DFT results

Crystal	Symmetry	Case	Functional	Remark	Result
Y3Zn4Al7	C2/m	Mg substituting for Zn (9-fold site), 1 in 12	HSE06	-	substitution energy E$_{sub}$ 0.7 eV
Au$_6$RuHf$_2$	C2/m	(001) facet, thickness t = 12.4 Å	HSE06	-	computed bandgap 0.0 eV
NiPt$_2$	I4/mmm	(001) facet, thickness t = 5.5 Å	r2SCAN	-	magnetization M 0.7 Bohr magnetons per atom
Cr3Si-type Mo$_3$Si	-	Ni dopant on a Mo site, 1 out of 24	HSE06	-	N(E) within ~0.4 eV of E$_F$ 0.408 states/eV per atom
AgRb$_2$AsS$_4$	P-1	Se dopant on a S site (site 3 of 4), 1 out of 16	PBEsol	-	computed largest E$_g$ near the Fermi energy 1.268 eV; computed energy of the lowest unoccupied state relative to the highest occupied state 1.268 eV
Cu$_4$AuLa$_2$Si$_3$	C222	-	PBEsol	-	lattice parameter a 5.883 Å; lattice constant b 5.908 Å; c-axis lattice parameter 9.884 Å
Bi$_2$LaSb$_2$	Cmcm	-	LDA	-	N(E) within ~0.2 eV of E$_F$ 0.493 states/eV per atom
CoRhRu	I4mm	-	r2SCAN	-	N(E) within ~0.2 eV of E$_F$ 1.071 states/eV per atom; mean Fermi velocity ⟨v$_F$⟩ 4.162 10⁵ m/s; degree of spin polarisation around E$_F$ -12.71 %; largest atomic spin magnetic moment 1.701 μB
CuIrLaCa	Amm2	(010) facet, thickness t = 10.1 Å	PBEsol	-	surface energy γ 1.2 J m-2
Zn$_2$Cu$_2$Ca$_3$P$_4$	P-3m1	Ge dopant on a P site (3-fold site), 1 out of 12	HSE06	doubtful: it includes the strain energy of another functional's geometry	substitution energy E$_{sub}$ 1.7 eV
AuFeSb$_4$	P2/m	(110) facet, thickness t = 9.4 Å	PBEsol	-	N(E) within ~0.2 eV of E$_F$ 0.433 states/eV per atom
CaLaN4	C2	Hf substituting for Ca, 1 in 4	r2SCAN+D3(BJ)	-	N(E) within ~0.4 eV of E$_F$ 0.477 states/eV per atom
MgBaO$_2$	Pnma	(010) facet, thickness t = 6.9 Å	MACE-MPA-0 (machine-learned potential)	doubtful: the cells may differ in a second way, such as a distortion that only some of them made, so their differences needn't come from the stated change	surface energy γ 0.6 J m-2
Ti$_5$Se$_4$	I4/m	(101) facet, thickness t = 12.9 Å	r2SCAN+D3(BJ)-ATM	-	surface energy γ 1.7 J m-2
Ru$_2$USi$_2$	C2/m	Y dopant on a U site, 1 out of 6	HSE06	doubtful: it includes the strain energy of another functional's geometry	substitution energy E$_{sub}$ -0.3 eV
Al$_5$InN$_3$P$_3$	P3m1	Ge dopant on a P site (next to 3 Al and 1 In), 1 out of 12	r2SCAN-L	-	N(E) within ~0.4 eV of E$_F$ 0.086 states/eV per atom
Ga$_2$In$_5$P$_6$As	Cm	-	HSE06	-	E$_f$ -0.4 eV per atom
Sc4Pd5Ag	P4/mmm	(110) surface, 9.3 Å film	HSE06	-	computed bandgap 0.0 eV
KGeVCl$_6$	P312	(11-20) facet, thickness t = 9.8 Å	HSE06	-	magnetization M 0.2 Bohr magnetons per atom
Zn$_3$Cd$_2$S$_4$Se	I-4m2	(100) facet, thickness t = 7.9 Å	HSE06	-	electron affinity χ 3.6 eV
PdRh$_3$Ba$_2$Sb$_4$	C222	-	HSE06	-	N(E) within ~0.4 eV of E$_F$ 0.439 states/eV per atom
Bi$_6$Ca$_8$Sr	R-3	(0001) facet, thickness t = 14.5 Å	HISS+SOC	-	electron affinity χ 2.2 eV
Ga3Al3B2P8	R3m	Se substituting for P (site 1 of 8), 1 in 24	r2SCAN+D3(BJ)	-	substitution energy E$_{sub}$ 0.5 eV
Li$_3$K$_2$CsSe$_3$O$_{12}$	Imm2	-	SCAN+rVV10	-	computed bandgap 4.6 eV